formula & system & theory & remark & result \\
\hline
β-Si$_{3}$N$_{4}$(0001) terminated with 6.0 NH$_{2}$ and 6.0 NH groups per nm² & reaction N-H* + AlHMe2 → N-AlMe2* + H2 (first ligand exchange), 1.50 nm² cell & r²SCAN+rVV10 & charges from the smooth valence density & transition-state Bader charge of the reacting aluminum atom 2.31 e \\
a-Al$_{2}$O$_{3}$ surface, OH coverage 7.2 nm⁻² & etch step *Al + *OH + HI(g) → *Al-I + H2O(g) (HI turning OH into H2O), 1.11 nm² cell & r²SCAN+rVV10 & one patch of a glass that a learned potential made; other bonds change too; the saddle covers only a later part of the step; the surface is metastable, as it has a lower form & transition-state Bader charge of the reacting Al atom 2.57 e; transition-state Bader charge of the reacting O atom -1.37 e; transition-state Bader charge of the reacting I atom -0.75 e; transition-state Bader charge of the reacting H atom 0.61 e \\
AlN(10-10) with each topmost Al capped by one NH$_{2}$ and each topmost N by one H & etch step *Al + *NH + HF(g) + HF(g) → *Al-F + *NH-H + HF(g) (HF splitting its H-F bond over Al and NH, with a second HF as the proton's relay), 0.93 nm² cell & r²SCAN+rVV10 & other bonds change too; the saddle covers only a later part of the step; charges from the smooth valence density & transition-state Bader charge q of the reacting aluminum atom 2.43 e; transition-state Bader charge q of the reacting nitrogen atom -2.04 e \\